Calculated properties

According to DFT-r2SCAN, hexagonal Zr$_{2}$Ga (#194) has a lowest optical phonon at the zone centre (negative if imaginary) of 103.3 cm⁻¹, a resistivity from phonons at 300 K (in the basal plane) of 87.50 μΩ cm, a resistivity from phonons at 300 K (along c) of 38.08 μΩ cm, an electron-phonon coupling constant λ of 0.902 and an electrons' mean free path at 300 K of 2.142 nm. According to DFT-HSE06, TlLa$_2$MgN (P4/mmm) has a lowest optical phonon at the zone centre (negative if imaginary) of 40.12 cm⁻¹.